Compound, System, Functional, Remark, Median migration energy Em of 5 model cells (deepest site to the peak of the lowest-barrier path across the glass) [eV], "Diffusion barrier height ΔE‡ + ΔZPE (highest point of the easiest path through the glass minus the lowest site, median of 5 cells) [eV]"
amorphous LaAlO3, one Kr atom, r²SCAN+rVV10, "not checked against measurements; a learned potential made the glass; in some cells a lower path may be missing, or the energy may include a settling of the glass, or what the saddle joins is unconfirmed, or the barrier is only a lower bound for its path, or counted from a lower form of the glass", 2.97, 2.98